r2SCAN meta-GGA run on BaZrSe3 [Cmmm] (remark: without LO-TO splitting) finished: highest-frequency Γ mode without LO–TO splitting = 233 cm-1
SevenNet-0+D3(BJ) (machine-learned potential) run on Bi3SbS4Br4 [P1], (100) plane strained biaxially by +1.2% (remark: without LO-TO splitting) finished: highest-frequency Γ mode without LO–TO splitting = 296 cm-1
HSE06 hybrid DFT run on antiperovskite Co3InN (remark: doubtful; without LO-TO splitting) finished: highest-frequency Γ mode without LO–TO splitting = 581 cm-1
DFT (PBEsol) run on PtS [P42/mmc], at 3 GPa (remark: without LO-TO splitting) finished: highest-frequency Γ mode without LO–TO splitting = 488 cm-1
PET-MAD-S 1.6+D3(BJ) (machine-learned potential) run on LaH2Br [R-3m] (remark: without LO-TO splitting) finished: highest-frequency Γ mode without LO–TO splitting = 1088 cm-1
DFT (PBEsol) run on LaScCu2Ga2 [P-3m1], at 3 GPa (remark: without LO-TO splitting) finished: highest-frequency Γ mode without LO–TO splitting = 245 cm-1
r2SCAN meta-GGA run on InAl2PAs2 [P3m1], +2% uniaxial deformation along [0001] (remark: without LO-TO splitting) finished: highest-frequency Γ mode without LO–TO splitting = 409 cm-1
r2SCAN meta-GGA run on Sr4Pt [P2/m] (remark: without LO-TO splitting) finished: highest-frequency Γ mode without LO–TO splitting = 135 cm-1